First-principles data

1. m-HfO2(001) with 7.6 bridging OH nm⁻², after F substitution of 3.8 OH nm⁻², simulation cell with a 1.05 nm² cross-section parallel to the surface: HSE06//r2SCAN+rVV10 vacuum potential energy step change from the unmodified surface, relative to the deep-slab potential 0.79 eV
2. clean p(2×2)-reconstructed Si(100) surface with asymmetric (buckled) dimers after uptake of 10.2 Br atoms/nm², simulation cell with a 1.18 nm² cross-section parallel to the surface: RPBE//r2SCAN+rVV10 (remark: a rebuilt layer, which a real surface needn't reach; r2SCAN+rVV10 missed its lab check on level shifts) vacuum potential energy step change from the unmodified surface, relative to the deep-slab potential 0.49 eV